In3Al3P4As2 [Cm, No. 8], Al_In^{0} (next to 4 P), 36-atom supercell, referenced to the pure elements by PET-OMat-S (machine-learned potential) => E_f -0.76 eV
ScGa3C3 [P63/mmc], neutral H interstitial, 56-atom cell, from the pure elements by PET-MAD-S 1.6+D3(BJ) (machine-learned potential) => E_f 0.44 eV
CdHg3Se4 [P-42m], neutral Cd interstitial, under -0.5% of biaxial strain in the (001) plane, 32-atom cell, from the pure elements by PET-MAD-S 1.6 (machine-learned potential) => E_f 0.63 eV
Ti2CN [P4/mmm, No. 123], V_N^{0}, 32-atom supercell at +1% equibiaxial strain parallel to (001), pure elements as reservoirs by DFT-PBEsol => E_f 2.96 eV
WCrTe4 [P-6m2, No. 187], Te_i^{0}, 24-atom supercell, referenced to the pure elements by PET-OMat-S (machine-learned potential) (remark: doubtful: it includes the strain energy of another functional's geometry) => E_f 2.14 eV
CdTe [P3m1, No. 156], V_Cd^{0}, 36-atom supercell, Cd-rich conditions by revPBE+D3(BJ) (remark: doubtful: it includes the strain energy of another functional's geometry) => E_f 2.39 eV
ZrTi3Si3Ge [Pm, No. 6], V_Ti^{0} (site 1 of 3), 32-atom supercell, referenced to the pure elements by PET-OMat-S (machine-learned potential) => E_f 2.84 eV
ordered Si0.5Ge0.5 [Pmc21, No. 26], V_Si^{0} (next to 3 Ge and 1 Si), 24-atom supercell, Ge-rich conditions by MS2 (remark: doubtful: it includes the strain energy of another functional's geometry) => E_f 3.53 eV
MgZn5O6 [R3], neutral Zn vacancy (site 2 of 3), 24-atom cell, from the pure elements by MACE-MPA-0 (machine-learned potential) => E_f 4.79 eV
ordered Sn0.25Si0.25Ge0.5 [P-4m2, No. 115], Ge_Sn^{0}, 32-atom supercell, referenced to the pure elements by r²SCAN+rVV10 => E_f -0.13 eV
NbWAl6 [P4/mmm, No. 123], V_Nb^{0}, 32-atom supercell, referenced to the pure elements by PET-OMAD-S (machine-learned potential) => E_f 2.47 eV
Cs2Mg2Br3I3 [P-6m2, No. 187], V_Cs^{0} (site 1 of 2), 30-atom supercell, referenced to the pure elements by DFT-PBEsol => E_f 4.28 eV